Simulation summary

Formula & Space group & Case & Method & Remark & net spin magnetisation per cell [Bohr magnetons] & Largest on-site spin moment [Bohr magnetons] \\
\hline
In2Ga2STe3 & P3m1 & Pb substituting for In (next to 1 In and 3 Te), 1 in 8 & r²SCAN+D3(BJ) & doubtful: the moment doesn't fit the electron count, so bands are partly filled on this k-mesh & 0.772 & 0.131 \\